DFT results

Within LDA, tetragonal Sn$_2$MgO$_3$ in P4/nmm is found to have a volume of 16.7 Å³/atom.